DFT results

When Cd₆S₂Se₃Te (Pm, No. 6) is calculated with PET-MAD-S 1.6 (machine-learned potential), the volume is 29 Å³/atom.
We ran GGA-PBEsol on NaTbO2 (Imma) and found that its volume is 13 Å³/atom.